| crystal | space group | theory | remark | enthalpy of mixing ΔH_mix from the I-4m2 end members ZrTiSi2O8 and HfZrSi2O8 [meV atom⁻¹] |
|---|---|---|---|---|
| TiZr2HfSi4O16 | P-4m2, No. 115 | LDA+U | doubtful: it includes the strain energy of another functional's geometry | 2.113 |